{"compound": "AlScGa2O6", "space_group": "C2/m", "system": "on the lattice of Lu2ScAlO6", "method": "HSE", "mean electron effective mass [electron masses]": 0.33}
{"compound": "C26H18Se2", "space_group": "P-1", "system": "at 1 GPa", "method": "rVV10", "remark": "doubtful", "mean electron effective mass [electron masses]": 5.92}
{"compound": "ZnMg2CdTe4", "space_group": "Pmm2", "method": "MS1", "mean electron effective mass [electron masses]": 0.15}
{"compound": "CuAu-I AlInAs2", "system": "at 2 GPa", "method": "r²SCAN", "mean electron effective mass [electron masses]": 0.10}
{"compound": "Al4ZnAs4S", "space_group": "R3m", "system": "-2.4% biaxial strain in the (0001) plane", "method": "DFT-LDA", "mean electron effective mass [electron masses]": 0.33}
{"compound": "ZnPbTe2", "space_group": "R3m", "method": "optB88-vdW", "mean electron effective mass [electron masses]": 0.19}
{"compound": "CdHg3MgSe5", "space_group": "C222", "method": "r²SCAN", "mean electron effective mass [electron masses]": 0.04}
{"compound": "MgLi2SiS4", "space_group": "I-4", "system": "+2% biaxial strain in the (001) plane, other dimensions held", "method": "HSE", "mean electron effective mass [electron masses]": 0.49}
{"compound": "BiAlO3", "space_group": "C2/m", "method": "DFT-LDA", "mean electron effective mass [electron masses]": 0.75}
{"compound": "Si2CO6", "space_group": "C222", "method": "GGA-PBEsol", "mean electron effective mass [electron masses]": 0.54}
{"compound": "MgCu2SiSSe3", "space_group": "Cm", "method": "WC", "mean electron effective mass [electron masses]": 0.15}
{"compound": "cobalt phosphosulphide", "space_group": "Pmn2_1", "method": "r²SCAN", "mean electron effective mass [electron masses]": 0.73}